Simulation summary

crystal  symmetry  system  functional  remark  result
monoclinic C5GeSi6  Cm  -  WC  -  density of states within about 0.4 eV of the Fermi energy 0.103 states/eV per atom
Sn2Si4C5Ge  P3m1  neutral C vacancy (site 2 of 5), 36-atom cell  LDA  -  density of states within about 0.4 eV of the Fermi energy 0.151 states/eV per atom
tetragonal C2GeSi2Sn  I-4m2  point defect Sb(Sn), 1 out of 5  LDA  -  density of states within about 0.4 eV of the Fermi energy 0.103 states/eV per atom
orthorhombic ruthenium platinum oxide (Ru3PtO8)  Cmmm  point defect N(O) (site 2 of 3), N doping level: 3.12%  PBE  doubtful: the average over energy may be far from the value at the Fermi level itself, and can even change the other way  density of states within about 0.4 eV of the Fermi energy 0.511 states/eV per atom
Si2CGe  P3m1  N substituting for C, 1 in 9  PBE  -  density of states within about 0.4 eV of the Fermi energy 0.219 states/eV per atom
trigonal NbSe2Te2W  P3m1  W-site vanadium, 1 out of 4  PBE+D3(BJ)  doubtful  density of states within about 0.4 eV of the Fermi energy 0.591 states/eV per atom
W4Ge3Si5  Pm  neutral Si-on-W antisite (site 1 of 4), 24-atom cell  PBEsol  -  density of states within about 0.4 eV of the Fermi energy 0.297 states/eV per atom
C16 FeZr2  -  -  LDA  -  density of states within about 0.4 eV of the Fermi energy 1.111 states/eV per atom
trigonal C4Ge2Si5Sn  P3m1  -  r2SCAN  -  density of states within about 0.4 eV of the Fermi energy 0.114 states/eV per atom
orthorhombic Pd-Au-In-Bi compound Pd6Au3In2Bi  Fmmm  -  PBE  -  density of states within about 0.4 eV of the Fermi energy 0.379 states/eV per atom
SiC  Pmma  -  WC  -  density of states within about 0.4 eV of the Fermi energy 0.147 states/eV per atom
hexagonal tantalum tungsten molybdenum sulfide (TaW2MoS8)  P-6m2  -  LDA  -  density of states within about 0.4 eV of the Fermi energy 0.176 states/eV per atom
anti-Th3P4-type La4Sb3  -  -  PBEsol  -  density of states within about 0.4 eV of the Fermi energy 0.909 states/eV per atom
hexagonal Zr-Ti-Nb compound ZrTiNb  P-6m2  -  LDA (VWN)  -  density of states within about 0.4 eV of the Fermi energy 1.459 states/eV per atom
trigonal MoSeTe3V  P3m1  -  rev-vdW-DF2  -  density of states within about 0.4 eV of the Fermi energy 0.360 states/eV per atom; spin polarization around the Fermi energy -17.90 %; highest spin magnetic moment among all atomic sites 0.798 Bohr magnetons
rhombohedral cobalt nickel silicide (CoNiSi4)  R-3m  point defect Sn(Si) (10-fold site), 1 out of 16  LDA  -  density of states within about 0.4 eV of the Fermi energy 0.202 states/eV per atom